Calculated properties

crystal & symmetry & functional & atomic volume [Å³/atom] \\
\hline
Mg5YAg6 intermetallic & P2/m, monoclinic & DFT (r2SCAN) & 19.2 \\